DFT results

Compound  Symmetry  Functional  Remark  Energy of mixing from Co2MnGa and Co2AlGa in the Fm-3m structure [meV/atom]
Co4MnAlGa2  P4/mmm  HSE06  doubtful: it includes the strain energy of another functional's geometry  -19.25